compound  case  functional  remark  C_Q(¹¹⁵In) [MHz]  electric-field-gradient (EFG) asymmetry η
a-InGaZnO4 (low density, 5.24 g/cc)  In atom (bonded to 5 O at 2.06 to 2.20 Å), defect-free, quenched sample 4  r²SCAN  such values missed their lab check, which had only other elements; a learned potential made the glass; the sign means little, as η is near 1  148  0.91